## ordered In0.5Al0.5S, two-dimensional (2D) nanosheet
hybrid DFT (HSE06) results
calculated bandgap: 2.8 eV